compound	space group	theory	energy below which phonons contribute half of the electrical resistivity at 77 K [meV]
tetragonal In₄Au₃La	P4/mmm, no. 123	r2SCAN	6.8